| Crystal | Case | Method | Remark | ΔE_form, H2(g) reference [eV] | E_ads − E_ads(clean surface), positive if weaker [eV] |
|---|---|---|---|---|---|
| H atom adsorbed on Ru(0001) at a CH3 precoverage of 5.9 nm⁻² | slab cell with a surface area of 1.02 nm² | optB88-vdW//rev-vdW-DF2 | the same calculation in rev-vdW-DF2 missed its lab check on clean surfaces | -0.55 | 0.00 |